First-principles data

According to DFT-HSE06, a vacancy of N next to interstitial H in wurtzite AlN [P63mc] (charge -1, spin 1/2, about C1 symmetry, nucleus: Al with 4 N at 1.87 to 1.89 Å, 3.08 Å from the atom with the most spin) has a quadrupole coupling eQVzz/h of ²⁷Al of 0.92 MHz, a field-gradient asymmetry η of 0.06, a net spin on the atom (in its Voronoi cell) of 0.009 electrons, a net s spin on the atom (in its PAW sphere) of 0.002 electrons, a net p spin on the atom (in its PAW sphere) of 0.004 electrons and a net d spin on the atom (in its PAW sphere) of 0.001 electrons.